DFT results

crystal & symmetry & method & result & observed \\
\hline
Sr2Cu2ZnO2S2 & I4/mmm & HSE & electronic permittivity 5.41; refractive index 2.33; birefringence 0.061; reflectance below the gap 0.159; electronic polarisability 20.1 Å³ per formula unit & - \\
La$_2$GeWO$_8$ & No. 82 & HSE & electronic permittivity 3.91; refractive index 1.98; birefringence 0.031; reflectance below the gap 0.108; electronic polarisability 19.3 Å³ per formula unit & - \\
bismuth aluminum oxide BiAlO$_3$ & No. 99 & HSE & electronic permittivity 4.99; refractive index 2.23; birefringence 0.279; reflectance below the gap 0.145; electronic polarisability 8.04 Å³ per formula unit & - \\
zinc manganese fluoride ZnMnF$_4$ & No. 14 & r²SCAN+U and HSE06 & electronic permittivity 2.29; ionic permittivity 5.30; refractive index 1.51; birefringence 0.031; reflectance below the gap 0.042; electronic polarisability 5.32 Å³ per formula unit & - \\
C$_{12}$H$_{18}$Mn$_3$N$_4$O$_{18}$ & No. 2 & HSE & electronic permittivity 2.76; refractive index 1.66; birefringence 0.284; reflectance below the gap 0.062; electronic polarisability 44.4 Å³ per formula unit & - \\
BaGeTeO$_6$ & No. 188 & HSE & electronic permittivity 3.15; refractive index 1.77; birefringence 0.107; reflectance below the gap 0.078; electronic polarisability 13.1 Å³ per formula unit & - \\
Cu$_2$HgSiTe$_2$S$_2$ & No. 5 & r²SCAN & electronic permittivity 10.9; ionic permittivity 4.53; refractive index 3.30; birefringence 0.145; reflectance below the gap 0.286; electronic polarisability 34.2 Å³ per formula unit & - \\
strontium molybdenum oxide Sr$_3$MoO$_6$ & No. 14 & HSE & electronic permittivity 3.96; refractive index 1.99; birefringence 0.031; reflectance below the gap 0.109; electronic polarisability 17.4 Å³ per formula unit & - \\
FePO$_4$·H$_2$O & No. 15 & HSE & electronic permittivity 3.27; refractive index 1.81; birefringence 0.224; reflectance below the gap 0.083; electronic polarisability 9.03 Å³ per formula unit & - \\
rubidium platinum arsenide Rb$_2$PtAs$_2$ & No. 63 & r²SCAN and r²SCAN+rVV10 & electronic permittivity 7.44; ionic permittivity 3.93; refractive index 2.73; birefringence 0.782; reflectance below the gap 0.215; electronic polarisability 24.3 Å³ per formula unit & - \\
La$_3$NTe$_3$ & No. 12 & r²SCAN and r²SCAN+rVV10 & electronic permittivity 8.14; ionic permittivity 15.0; refractive index 2.85; birefringence 0.128; reflectance below the gap 0.231; electronic polarisability 37.1 Å³ per formula unit & - \\
LaHfSbO$_6$ & No. 149 & HSE & electronic permittivity 3.61; refractive index 1.90; birefringence 0.114; reflectance below the gap 0.096; electronic polarisability 14.4 Å³ per formula unit & - \\
SrB4O7 & Pmn21 & HSE & electronic permittivity 2.98; refractive index 1.73; birefringence 0.004; reflectance below the gap 0.071; electronic polarisability 9.54 Å³ per formula unit & refractive index 1.734 (at 589 nm, least principal value) \\
barium bismuth aluminum selenide Ba$_2$BiAlSe$_5$ & No. 36 & HSE & electronic permittivity 6.68; refractive index 2.58; birefringence 0.255; reflectance below the gap 0.195; electronic polarisability 41.7 Å³ per formula unit & - \\
sodium orthothioborate & No. 15 & r²SCAN & electronic permittivity 3.47; refractive index 1.86; birefringence 0.172; reflectance below the gap 0.091; electronic polarisability 15.5 Å³ per formula unit; highest polar longitudinal frequency 842 cm-1 & - \\
Ba$_3$CoSb$_2$O$_9$ & No. 164 & HSE & electronic permittivity 4.23; refractive index 2.06; birefringence 0.019; reflectance below the gap 0.119; electronic polarisability 25.5 Å³ per formula unit & - \\